PBE gives a neutral O-site vacancy (next to 1 Nb and 1 Sb) in monoclinic NbSbO5 [Cc, monoclinic] (28-atom host supercell) a mean outward displacement of first-shell atoms from the defect site of 0.072 Å and a largest displacement of a host atom of 0.400 Å.

PBE gives neutral antisite Mn on the Sn sublattice in ilmenite-type manganese metastannate (40-atom host supercell) a mean outward displacement of first-shell atoms from the defect site of -0.134 Å and a largest displacement of a host atom of 0.213 Å.

PBE gives a neutral O vacancy (next to 2 Ir and 1 Ru) in WRuIr2O8 [Pmmm] (24-atom cell) a mean outward displacement of first-shell atoms from the defect site of -0.032 Å and a largest displacement of a host atom of 0.102 Å.

PBEsol gives a neutral Cs-site vacancy in tetragonal FeLiCs4Br8 [P4/mmm, tetragonal] (28-atom host supercell) a mean outward displacement of first-shell atoms from the defect site of 0.104 Å and a largest displacement of a host atom of 0.231 Å.

PBEsol gives a neutral Ba-site vacancy in monoclinic Al2SrBaAs2 [Pm, monoclinic] (24-atom host supercell) a mean outward displacement of first-shell atoms from the defect site of -0.051 Å and a largest displacement of a host atom of 0.225 Å.

PBE gives a neutral Cs-site vacancy in rhombohedral RbCsH2 [R-3m, rhombohedral] (28-atom host supercell) a mean outward displacement of first-shell atoms from the defect site of 0.273 Å and a largest displacement of a host atom of 0.275 Å.

r²SCAN+rVV10 gives neutral antisite Se on the Sb sublattice (site 3 of 3) in trigonal GeBiSb3Se7 [P3m1, trigonal] (36-atom host supercell) a mean outward displacement of first-shell atoms from the defect site of 0.114 Å and a largest displacement of a host atom of 0.211 Å.

PBE gives a neutral Zn-site vacancy in wurtzite zinc monoxide (36-atom host supercell) a mean outward displacement of first-shell atoms from the defect site of 0.217 Å and a largest displacement of a host atom of 0.280 Å.

PBEsol predicts that a neutral Ta-on-Co antisite (site 1 of 2) in TaCo2 [R-3m] (under +1% of biaxial strain in the (111) plane, 24-atom cell) has a mean outward displacement of first-shell atoms from the defect site of 0.035 Å and a largest displacement of a host atom of 0.112 Å.

PBE predicts that a neutral N-site vacancy (next to 2 Al, 3 Sc and 1 Y) in monoclinic AlSc2Y2N5 [Cm, monoclinic] (30-atom host supercell) has a mean outward displacement of first-shell atoms from the defect site of 0.095 Å and a largest displacement of a host atom of 0.139 Å.

PBE predicts that a neutral Zn-site vacancy (site 3 of 5) in monoclinic zinc monosulfide [Cm, monoclinic] (30-atom host supercell) has a mean outward displacement of first-shell atoms from the defect site of -0.033 Å and a largest displacement of a host atom of 0.075 Å.

PBEsol gives neutral antisite Ge on the Si sublattice (next to 3 Ge, 6 Si and 5 Ti) in orthorhombic Ti2GeSi3 [C222, orthorhombic] (24-atom host supercell) a mean outward displacement of first-shell atoms from the defect site of 0.014 Å and a largest displacement of a host atom of 0.042 Å.